Calculated properties

* reaction of SiF3-H with aqueous H3O⁺ that breaks the Si-H bond by acid hydrolysis, 3 further explicit waters, etchant at 1 mol/L, associative path: ωB97M-V/C-PCM//B3LYP-D4 (remark: this method missed its lab check; probably too high, as the hydronium must stay beside the bond) reactant-complex free energy at 25 °C, referenced to the free reactants 40.7 kJ/mol, Gibbs energy of the first transition state relative to the separated reactants (2 Si-O bonds form and H transfer, 25 °C) 107.2 kJ/mol, free energy of the adduct intermediate relative to the isolated reactants at 25 °C 80.1 kJ/mol, relative Gibbs energy of TS2 (Si-H cleavage and H transfer, 25 °C, separated reactants = 0) 117.1 kJ/mol, ΔG of the product complex vs. separated reactants (25 °C) -34.3 kJ/mol
* reaction of the OH⁻ anion with Si(OH)2F–GeH3 (model compound for SiGe) that cleaves the Si–Ge linkage in water, 3 further explicit waters, etchant at 1 mol/L, associative path: ωB97M-V/SMD//B3LYP-D4 (remark: this method missed its lab check) reactant-complex free energy at 25 °C, referenced to the free reactants -23.0 kJ/mol, Gibbs free energy of the first transition state (Si-O bond formation) relative to the separated reactants at 25 °C 28.4 kJ/mol, G_rel of the 1st intermediate (adduct, T = 25 °C, referenced to separated reactants) -25.1 kJ/mol, ΔG‡(TS2) with respect to the separated reactants for Si–Ge bond scission at 25 °C -18.2 kJ/mol, relative free energy of the bond-cleaved second intermediate bearing a new group on its center (25 °C, sum of isolated reactants set to zero) -49.7 kJ/mol, ΔG‡ for H transfer via TS3 measured from the separated reactants at 25 °C -32.9 kJ/mol
* the aqueous oxidation of the Ge-Ge bond of GeH2(GeH3)-GeH3 (a cluster model of germanium) by Br2, 3 further explicit waters, etchant at 1 mol/L, one-step oxidation: ωB97M-V/SMD//B3LYP-D4 (remark: this method missed its lab check) reactant-complex free energy at 25 °C, referenced to the free reactants 51.8 kJ/mol, free-energy barrier relative to infinitely separated reactants, 2 Ge-Br bonds form, Ge-Ge breaks, Br-Br breaks, 25 °C 103.8 kJ/mol, ΔG of the product complex vs. separated reactants (25 °C) -194.8 kJ/mol
* the aqueous cleavage of the Si-Si bond of Si(SiH3)2(OH)-SiH3 (a cluster model of silicon) by OH⁻, no further explicit waters, etchant at 1 mol/L, associative path: PBE0-D3(BJ)/SMD//B3LYP-D4 (remark: this method missed its lab check; with so few waters the separated reactants lie too high, so the etchant seems too reactive) reactant-complex free energy at 25 °C, referenced to the free reactants -59.1 kJ/mol, Gibbs energy of activation for TS1 measured from the separated reactants (Si-O formation and H transfer, 25 °C) 7.6 kJ/mol, G_rel of the 1st intermediate (adduct, T = 25 °C, referenced to separated reactants) -40.7 kJ/mol, Gibbs free energy ΔG at 25 °C of the second transition state, in which the Si–Si bond breaks, referenced to infinitely separated reactants -28.4 kJ/mol, relative free energy of the bond-cleaved second intermediate bearing a new group on its center (25 °C, sum of isolated reactants set to zero) -45.3 kJ/mol, ΔG‡ for H transfer via TS3 measured from the separated reactants at 25 °C -41.7 kJ/mol
* Ga–O bond cleavage in Ga(OH)2(H2O)-OGa(OH)2(H2O) (Ga2O3 cluster model) by two HF molecules in aqueous solution, 3 further explicit waters, etchant at 1 mol/L, its parts already together, a path on which the metal first binds the new group: r2SCAN-D4/SMD//B3LYP-D4 (remark: this method missed its lab check; includes the metal's uptake of water; the metal may hold too few waters; forms with a further bridge, which can be much lower, were left out) reactant-complex free energy at 25 °C, referenced to the free reactants -39.3 kJ/mol, Gibbs free energy of the first transition state (Ga-F bond formation) relative to the separated reactants at 25 °C -25.3 kJ/mol, relative free energy ΔG of IM1 at 25 °C (bond still intact, new ligand other than water at the metal centre, separated reactants taken as zero) -63.9 kJ/mol, Gibbs free energy change ΔG on going from the separated reactants to the second TS (Ga–F bond formation) at 25 °C -39.3 kJ/mol, Gibbs free energy of TS3 (Ga-O bond cleavage) relative to the separated reactants at 25 °C -41.5 kJ/mol
* aqueous-phase oxidation of Si(GeH3)(OH)2-GeH3 (a cluster representing SiGe) at the Si-Ge bond by the HO2⁻ ion, 4 further explicit waters, etchant at 1 mol/L, multistep oxidation: PBE0-D3(BJ)/SMD//B3LYP-D4 (remark: this method missed its lab check) reactant-complex free energy at 25 °C, referenced to the free reactants -20.2 kJ/mol, Gibbs free energy of the first transition state (Si-O bond formation) relative to the separated reactants at 25 °C 25.1 kJ/mol, free energy of the adduct intermediate relative to the isolated reactants at 25 °C -3.6 kJ/mol, relative free energy ΔG of transition state 2 (H transfer accompanying Ge–O formation and rupture of Si–Ge and O–O) at 25 °C with the separated reactants taken as zero 10.4 kJ/mol, ΔG of the product complex vs. separated reactants (25 °C) -468.4 kJ/mol
* breaking of the Si-N bond of the SiN_x model cluster Si(NH2)3-N(SiH3)2 by the H3PO4/H3O⁺ pair in water, 3 further explicit waters, etchant at 1 mol/L, its parts already together, associative path: PBE0-D3(BJ)/SMD//B3LYP-D4 (remark: this method missed its lab check) reactant-complex free energy at 25 °C, referenced to the free reactants -34.6 kJ/mol, Gibbs free energy of the first transition state (Si-O bond formation) relative to the separated reactants at 25 °C -12.5 kJ/mol, G_rel of intermediate 2 (adduct, 25 °C, reference: reactants at infinite separation) -78.5 kJ/mol, Gibbs free energy of TS3 (Si-O bond formation) relative to the separated reactants at 25 °C -67.0 kJ/mol
* H3PO4-mediated Si–O bond scission in the SiO2 model cluster Si(OH)2F-OSi(OH)3 in water, 1 further explicit water, etchant at 1 mol/L, associative path: LC-ωPBE-D3(BJ)/SMD//B3LYP-D4 (remark: this method missed its lab check) reactant-complex free energy at 25 °C, referenced to the free reactants 1.5 kJ/mol, G_rel of the 1st intermediate (adduct, T = 25 °C, referenced to separated reactants) 17.8 kJ/mol, free energy of the hydrogen-transfer transition state TS2 with respect to the isolated reactants at 25 °C 47.6 kJ/mol, G_rel of intermediate 2 (adduct, 25 °C, reference: reactants at infinite separation) 47.6 kJ/mol, Gibbs free energy of TS3 (Si-O bond cleavage) relative to the separated reactants at 25 °C 53.8 kJ/mol, ΔG of the product complex vs. separated reactants (25 °C) 22.2 kJ/mol
* aqueous-phase rupture of the Ta–N linkage in TaO(OH)2-NHTaO(OH)2, a molecular model of surface-oxidised tantalum nitride, by H2O2 whose O–O bond stays unbroken, 3 further explicit waters, etchant at 1 mol/L, a path on which the metal first binds the new group: r2SCAN-D4/SMD//B3LYP-D4 (remark: this method missed its lab check; includes the metal's uptake of water; the metal may hold too few waters; forms with a further bridge, which can be much lower, were left out) reactant-complex free energy at 25 °C, referenced to the free reactants -101.3 kJ/mol, Gibbs free energy of the first transition state (Ta-O bond formation) relative to the separated reactants at 25 °C -93.2 kJ/mol, relative free energy ΔG of IM1 at 25 °C (bond still intact, new ligand other than water at the metal centre, separated reactants taken as zero) -115.0 kJ/mol, Gibbs energy of the 2nd intermediate with respect to the infinitely separated reactants at 25 °C (bond retained, new group other than water coordinated to the metal) -116.8 kJ/mol
* the aqueous cleavage of the Si-Si bond of SiH(OH)-SiH2 in the ring SiH(OH)(SiH2)5 (a cluster model of amorphous silicon) by OH⁻, 3 further explicit waters, etchant at 1 mol/L, associative path: LC-ωPBE-D3(BJ)/SMD//B3LYP-D4 (remark: this method missed its lab check) reactant-complex free energy at 25 °C, referenced to the free reactants -11.0 kJ/mol, Gibbs free energy of the first transition state (Si-O bond formation) relative to the separated reactants at 25 °C 46.0 kJ/mol, G_rel of the 1st intermediate (adduct, T = 25 °C, referenced to separated reactants) 22.1 kJ/mol, Gibbs free energy ΔG at 25 °C of the second transition state, in which the Si–Si bond breaks, referenced to infinitely separated reactants 32.2 kJ/mol, relative free energy of the bond-cleaved second intermediate bearing a new group on its center (25 °C, sum of isolated reactants set to zero) 9.4 kJ/mol, ΔG‡ for H transfer via TS3 measured from the separated reactants at 25 °C 11.7 kJ/mol
* breaking of the silicon-silicon bond in Si(OH)3-SiF3 (a molecular model of silicon) by the F⁻ ion in water, 3 further explicit waters, etchant at 1 mol/L, associative path: ωB97M-V/SMD//B3LYP-D4 (remark: this method missed its lab check) reactant-complex free energy at 25 °C, referenced to the free reactants 4.8 kJ/mol, Gibbs free energy of the first transition state (Si-F bond formation) relative to the separated reactants at 25 °C 22.7 kJ/mol, G_rel of the 1st intermediate (adduct, T = 25 °C, referenced to separated reactants) -17.3 kJ/mol, Gibbs free energy ΔG at 25 °C of the second transition state, in which the Si–Si bond breaks, referenced to infinitely separated reactants -0.5 kJ/mol, relative free energy of the bond-cleaved second intermediate bearing a new group on its center (25 °C, sum of isolated reactants set to zero) -35.8 kJ/mol, ΔG(25 °C) for separated reactants → TS3 (H transfer accompanying Si–O formation) -21.6 kJ/mol
* Si(OH)3–GeH3 + H2O (aqueous Si–Ge cleavage assisted by NH3, SiGe cluster model), 3 further explicit waters, etchant at 1 mol/L, associative path: LC-ωPBE-D3(BJ)/SMD//B3LYP-D4 (remark: this method missed its lab check) reactant-complex free energy at 25 °C, referenced to the free reactants 10.8 kJ/mol, Gibbs free energy of the first transition state (Si-O bond formation) relative to the separated reactants at 25 °C 62.3 kJ/mol, G_rel of the 1st intermediate (adduct, T = 25 °C, referenced to separated reactants) 55.0 kJ/mol, G_rel of intermediate 2 (adduct, 25 °C, reference: reactants at infinite separation) 42.3 kJ/mol, INT3 free energy at 25 °C referenced to infinitely separated reactants (after bond scission, with a new group on the reaction center) 15.7 kJ/mol, relative Gibbs energy of TS4 (hydrogen transfer, 25 °C, separated reactants taken as zero) 21.3 kJ/mol
* Ta–N bond cleavage in TaO(OH)2-NHTaO(OH)2 (a cluster model of an oxidized tantalum nitride surface) by H3PO4 in aqueous solution, 3 further explicit waters, etchant at 1 mol/L, a path on which the metal first binds the new group: PBE0-D3(BJ)/SMD//B3LYP-D4 (remark: this method missed its lab check; includes the metal's uptake of water; the metal may hold too few waters; forms with a further bridge, which can be much lower, were left out) reactant-complex free energy at 25 °C, referenced to the free reactants -92.7 kJ/mol, Gibbs free energy of the first transition state (Ta-O bond formation) relative to the separated reactants at 25 °C -83.2 kJ/mol, relative free energy ΔG of IM1 at 25 °C (bond still intact, new ligand other than water at the metal centre, separated reactants taken as zero) -125.5 kJ/mol, Gibbs free energy change ΔG on going from the separated reactants to the second TS (Ta–O bond formation) at 25 °C -106.5 kJ/mol, Gibbs energy of the 2nd intermediate with respect to the infinitely separated reactants at 25 °C (bond retained, new group other than water coordinated to the metal) -132.3 kJ/mol
* aqueous cleavage of the Ge-Ge bond of Ge(OGeH3)(GeH3)2-GeH3 (a cluster model of germanium under its native oxide) by water, 3 further explicit waters, in pure water, associative path: LC-ωPBE-D3(BJ)/SMD//B3LYP-D4 (remark: this method missed its lab check) reactant-complex free energy at 25 °C, referenced to the free reactants 6.5 kJ/mol, G_rel of the 1st intermediate (adduct, T = 25 °C, referenced to separated reactants) 142.1 kJ/mol, Gibbs free energy ΔG at 25 °C of the second transition state, in which the Ge–Ge bond breaks, referenced to infinitely separated reactants 155.8 kJ/mol, relative free energy of the bond-cleaved second intermediate bearing a new group on its center (25 °C, sum of isolated reactants set to zero) 145.4 kJ/mol, ΔG of the product complex vs. separated reactants (25 °C) 12.8 kJ/mol
* Si-O bond breaking by H2O in the water-solvated Si(OH)2F-OSi(OH)3 cluster model of SiO2, no further explicit waters, etchant at 1 mol/L, associative path: ωB97M-V/SMD//B3LYP-D4 (remark: this method missed its lab check) reactant-complex free energy at 25 °C, referenced to the free reactants 3.6 kJ/mol, Gibbs free energy of the first transition state (Si-O bond formation) relative to the separated reactants at 25 °C 41.4 kJ/mol, free energy of the adduct intermediate relative to the isolated reactants at 25 °C 37.5 kJ/mol, free-energy change from the separated reactants to the second transition state (Si–O bond scission accompanied by hydrogen transfer) at 25 °C 127.2 kJ/mol, ΔG of the product complex vs. separated reactants (25 °C) 29.7 kJ/mol
* the aqueous cleavage of the Si-N bond of Si(NH2)3-NH2 (a cluster model of silicon nitride) by H3PO4, no further explicit waters, etchant at 1 mol/L, associative path: LC-ωPBE-D3(BJ)/SMD//B3LYP-D4 (remark: this method missed its lab check) reactant-complex free energy at 25 °C, referenced to the free reactants -41.4 kJ/mol, Gibbs energy of activation for TS1 measured from the separated reactants (Si-O formation and H transfer, 25 °C) -19.0 kJ/mol, free energy of the adduct intermediate relative to the isolated reactants at 25 °C -106.2 kJ/mol, ΔG‡(TS2) with respect to the separated reactants for Si–N bond scission at 25 °C -65.9 kJ/mol, ΔG of the product complex vs. separated reactants (25 °C) -119.4 kJ/mol
* aqueous Sn-O scission with F⁻ as the etching species (Sn(OH)3-OSn(OH)3 cluster for SnO2), 4 further explicit waters, etchant at 1 mol/L, a path on which the metal first binds the new group: LC-ωPBE-D3(BJ)/SMD//B3LYP-D4 (remark: this method missed its lab check; includes the metal's uptake of water; the metal may hold too few waters; forms with a further bridge, which can be much lower, were left out) reactant-complex free energy at 25 °C, referenced to the free reactants -92.1 kJ/mol, Gibbs free energy of the first transition state (Sn-F bond formation) relative to the separated reactants at 25 °C -60.8 kJ/mol, free energy at 25 °C of the intermediate with the bond unbroken and a new non-aqua ligand on the metal centre, relative to the isolated reactants -129.0 kJ/mol, ΔG‡(TS2) with respect to the separated reactants for Sn–O bond scission at 25 °C -73.8 kJ/mol, ΔG of the product complex vs. separated reactants (25 °C) -105.1 kJ/mol
* oxidation by aqueous H2O2 plus HF of the Si-Si back bond of Si(OH)F-Si on an edge of an H-capped Si10 cluster ((100) model), 3 further explicit waters, etchant at 1 mol/L, its parts already together, multistep oxidation: ωB97M-V/C-PCM//B3LYP-D4 (remark: this method missed its lab check) reactant-complex free energy at 25 °C, referenced to the free reactants 32.6 kJ/mol, Gibbs energy of activation for TS1 measured from the separated reactants (Si-O formation and H transfer, 25 °C) 59.9 kJ/mol, free energy of the adduct intermediate relative to the isolated reactants at 25 °C 50.4 kJ/mol, Gibbs free energy of TS2 (Si–O formation, Si–Si and O–O cleavage, H transfer) relative to the separated reactants at 25 °C 72.1 kJ/mol, ΔG of the product complex vs. separated reactants (25 °C) -505.4 kJ/mol
* OH⁻-driven cleavage of the Si-O linkage of SiH3-OH in water, 3 further explicit waters, etchant at 1 mol/L, associative path: r2SCAN-D4/SMD//B3LYP-D4 (remark: this method missed its lab check) reactant-complex free energy at 25 °C, referenced to the free reactants -17.0 kJ/mol, Gibbs free energy of the first transition state (Si-O bond formation) relative to the separated reactants at 25 °C 36.0 kJ/mol, free energy of the adduct intermediate relative to the isolated reactants at 25 °C 12.4 kJ/mol, ΔG‡(TS2) with respect to the separated reactants for Si–O bond scission at 25 °C 34.4 kJ/mol, ΔG of the product complex vs. separated reactants (25 °C) -19.7 kJ/mol
* NH4⁺-assisted Si–Ge cleavage by aqueous HF2⁻ in the Si(GeH3)2(OH)-GeH3 model of SiGe, 3 further explicit waters, etchant at 1 mol/L, its parts already together, associative path: LC-ωPBE-D3(BJ)/SMD//B3LYP-D4 (remark: this method missed its lab check) reactant-complex free energy at 25 °C, referenced to the free reactants 16.1 kJ/mol, Gibbs free energy of the first transition state (Si-F bond formation) relative to the separated reactants at 25 °C 66.0 kJ/mol, G_rel of the 1st intermediate (adduct, T = 25 °C, referenced to separated reactants) 52.9 kJ/mol, relative free energy of the bond-cleaved second intermediate bearing a new group on its center (25 °C, sum of isolated reactants set to zero) 66.2 kJ/mol, G(TS3, 2 H transfers) − ΣG(isolated reactants) at 25 °C 67.2 kJ/mol, ΔG of the product complex vs. separated reactants (25 °C) -64.8 kJ/mol
* aqueous Si-O scission with F⁻ as the etching species (Si(OH)2F-OSi(OH)3 cluster for SiO2), 1 further explicit water, etchant at 1 mol/L, associative path: LC-ωPBE-D3(BJ)/SMD//B3LYP-D4 (remark: this method missed its lab check; with so few waters the separated reactants lie too high, so the etchant seems too reactive) reactant-complex free energy at 25 °C, referenced to the free reactants -35.2 kJ/mol, Gibbs free energy of the first transition state (Si-F bond formation) relative to the separated reactants at 25 °C -14.9 kJ/mol, free energy of the adduct intermediate relative to the isolated reactants at 25 °C -39.1 kJ/mol, ΔG‡(TS2) with respect to the separated reactants for Si–O bond scission at 25 °C 30.7 kJ/mol, ΔG of the product complex vs. separated reactants (25 °C) -32.5 kJ/mol
* aqueous cleavage of the Ga-O bond of Ga(OH)2(H2O)-OSn(OH)3 (a cluster model of an oxide of In, Ga, Zn or Sn, such as IGZO or ITO) by water, 3 further explicit waters, in pure water, hydrolysis: ωB97M-V/C-PCM//B3LYP-D4 (remark: this method missed its lab check; includes the metal's uptake of water; the metal may hold too few waters; forms with a further bridge, which can be much lower, were left out) reactant-complex free energy at 25 °C, referenced to the free reactants -81.6 kJ/mol, activation free energy ΔG‡ for breaking the Ga-O bond at 25 °C (referenced to infinitely separated reactants) -48.5 kJ/mol, ΔG of the product complex vs. separated reactants (25 °C) -56.8 kJ/mol
* the aqueous cleavage of the Si-N bond of Si(OH)F2-NHSiH3 (a cluster model of silicon nitride) by H3PO4 with H3O⁺, 3 further explicit waters, etchant at 1 mol/L, its parts already together, associative path: ωB97M-V/SMD//B3LYP-D4 (remark: this method missed its lab check) reactant-complex free energy at 25 °C, referenced to the free reactants 28.4 kJ/mol, Gibbs free energy of the first transition state (Si-O bond formation) relative to the separated reactants at 25 °C 51.3 kJ/mol, G_rel of the 1st intermediate (adduct, T = 25 °C, referenced to separated reactants) 34.7 kJ/mol, free energy of the hydrogen-transfer transition state TS2 with respect to the isolated reactants at 25 °C 49.2 kJ/mol, G_rel of intermediate 2 (adduct, 25 °C, reference: reactants at infinite separation) 1.6 kJ/mol, ΔG of the product complex vs. separated reactants (25 °C) -34.1 kJ/mol
* Si–H bond scission by F⁻(aq) in the silicon model cluster SiH(SiH3)2–H, 6 further explicit waters, etchant at 1 mol/L, associative path: ωB97M-V/C-PCM//B3LYP-D4 (remark: this method missed its lab check) reactant-complex free energy at 25 °C, referenced to the free reactants 35.3 kJ/mol, Gibbs free energy of the first transition state (Si-F bond formation) relative to the separated reactants at 25 °C 57.8 kJ/mol, free energy of the adduct intermediate relative to the isolated reactants at 25 °C 55.2 kJ/mol, relative Gibbs energy of TS2 (Si-H cleavage and H transfer, 25 °C, separated reactants = 0) 108.5 kJ/mol, ΔG of the product complex vs. separated reactants (25 °C) -12.7 kJ/mol